First-principles data

crystal, functional, remark, hopping diffusion barrier in the easiest direction [eV]
isolated Ir adatom on monolayer MoS2 under 1.5% biaxial tensile strain, rev-vdW-DF2, the same calculation in r2SCAN+rVV10 missed its lab check on barriers, 0.959
single N atom adsorbed on Zr(0001), RPBE, "the same calculation in r2SCAN+rVV10 missed its lab check on barriers; the adatom is metastable, as it's lower once it enters or rearranges the surface; the program warned about an electronic state; the slab's magnetism may be an artefact", 0.941